{"compound": "Bi4Te4SeS", "space_group": "P2/m", "method": "r2SCAN+D3(BJ)", "B_0 [GPa]": 29}